Within r²SCAN, La2Hg3 (I4/mmm, No. 139) (remark: the magnetic order is undecided) is found to have a largest atomic magnetic moment of 0.07 Bohr magnetons, a Js of 0.02 T and an absolute value of the spin polarization at EF of 2 %.
YIrO4 (P21/c, No. 14) was studied in r²SCAN, where its largest atomic magnetic moment equals 0.71 Bohr magnetons, its Js equals 0.00 T and its energy change from FM to the most stable non-FM ordering equals -41 meV per magnetic atom.